Simulation summary

Task: estimate the PBEsol on HSE06 geometries result for the Be_Ga-Ge_Ga complex in monoclinic Ga₂O₃ (charge +1, spin 1/2, on the Ga site with 4 O at a mean 1.84 Å and the Ga site with 4 O at a mean 1.84 Å, about C1 symmetry, nucleus: Be with 4 O at 1.60 to 1.90 Å, part of the defect, 1.9 Å from the atom with the most spin).
Answer: isotropic ⁹Be hyperfine coupling a 2.33 MHz, axial ⁹Be hyperfine coupling b (A∥ = a + 2b) -0.74 MHz, quadrupole coupling eQVzz/h of ⁹Be 0.92 MHz and net spin on the atom (in its Voronoi cell) -0.006 electrons